First-principles data

crystal & functional & depth of the self-trapped electron's level [eV] & electron self-trapping energy [eV] \\
\hline
alpha-Zn$_3$V$_2$O$_8$ & DFT-r2SCAN & 1.32 & 0.53 \\